r²SCAN predicts that neutral antisite Ti on the Nb sublattice (Ti_{Nb}) (4-fold site) in ZnTiNb2O8 (P2, No. 3) (24-atom cell) (remark: doubtful: the cell's symmetry or starting geometry may have kept it from a lower structure) has a maximum spin magnetic moment on a single atom of 0.232 Bohr magnetons.
GGA-PBEsol predicts that an Au dopant on a Fe site (Au_{Fe}) (next to 6 Ga and 3 U) in U3Fe2PtGa3 (P3, No. 143) (1 in 6) (remark: doubtful) has a substitutional energy of 0.04 eV.
MACE-MPA-0 (machine-learned potential) gives Ag5Cu3 (Pmm2, No. 25) a formation energy from the elements of 0.07 eV atom⁻¹.
rigid-ion Morse (force field) gives MgZnO2 (Pmmn) a mean atomic volume of 9.3 A^3/atom.
HSE12s+SOC gives a (100) film of SrScP (about 10 Å thick (on the ordered crystal's own axes), with Y for the outermost Sc) a vacuum work function of 2.82 eV.
r²SCAN predicts that a neutral B interstitial in Ca2MgGa3Al4 (P-4m2) (30-atom cell) has a near-Fermi-level density of states (DOS, window half-width ≈ 0.4 eV) of 0.268 states/eV per atom.
GGA-PBEsol gives TaW2Mo4 (Cm) a lowest optical phonon frequency at Γ (imaginary shown as negative) of 112.4 1/cm.
DD-RSH-CAM predicts that an Ag dopant on a Cu site (Ag_{Cu}) in CuBC4N4 (P-43m, No. 215) (1 in 4) has a computed largest energy gap near the Fermi level of 7.242 eV and a computed gap between the highest occupied and lowest unoccupied levels of 7.242 eV.
GGA-PBEsol gives the (010) surface plane of ZnGePAs (Cc, No. 9) (15.7 Å film) a CBM depth below vacuum of 4.61 eV.
r²SCAN+D3(BJ) predicts that a Sc dopant on a Zr site (Sc_{Zr}) in ZrGe2O6 (C2/c, No. 15) (1 in 4) has a substitutional energy of 2.86 eV.
GGA-PBEsol gives Mo4Ru5Rh3Co4 (Fmm2, No. 42) a formation energy from the elements of -0.06 eV atom⁻¹.
r²SCAN predicts that the (110) surface of RhPt2Pd8 (C2/m) (11.2 Å film) has a specific surface energy of 1.96 J m⁻².
GGA-PBEsol gives NaCl-type MgSe a mean atomic volume of 20.2 A^3/atom.
HSE predicts that the (110) surface of Y2CuGa (P4/mmm) (9.7 Å film) has a computed E_g of 0.00 eV.
HSE12s gives the (010) surface plane of SrLaGa2 (P2_1/m, No. 11) (8.7 Å film) a computed E_g of 0.00 eV.
HISS predicts that Sr2TiPtO6 (I4/m, No. 87) has a computed largest energy gap near the Fermi level of 3.449 eV and a computed gap between the highest occupied and lowest unoccupied levels of 3.449 eV.
PET-MAD-S 1.6+D3(BJ) (machine-learned potential) predicts that the (110) surface plane of TaOsSb (F-43m, No. 216) (13.1 Å film) has a specific surface energy of 2.49 J m⁻².
GGA-PBEsol predicts that neutral H at an interstitial site (H_{i}) in ordered Ge0.6Si0.4 (I4_1/amd, No. 141) (30-atom cell, Si-rich) has an E_f of 1.42 eV.
HSE predicts that Cs3IrF6 (C2/m, No. 12) has a computed direct gap E_g,dir of 4.545 eV.
r²SCAN gives the (010) surface plane of Ba3Al2Ge4 (C2/m, No. 12) (6.5 Å film) (remark: doubtful: it includes the strain energy of another functional's geometry) a specific surface energy of 0.76 J m⁻².
GGA-PBEsol gives Ta5V4Mo (Cm) a mean atomic volume of 15.5 A^3/atom.
evGW0@r²SCAN predicts that a neutral Ni-site vacancy (V_{Ni}) in LiZrNiIn (F-43m, No. 216) (32-atom cell) has a computed largest energy gap near the Fermi level of 0.730 eV and a computed gap between the highest occupied and lowest unoccupied levels of 0.730 eV.
r²SCAN predicts that Cd substituting for In in InBiO2 (R-3m) (1 in 7) has a near-Fermi-level density of states (DOS, window half-width ≈ 0.4 eV) of 0.131 states/eV per atom.
HSE06+D3(BJ) predicts that RhSb3Se3S5 (Cm, No. 8) has a near-Fermi-level density of states (DOS, window half-width ≈ 0.4 eV) of 0.309 states/eV per atom.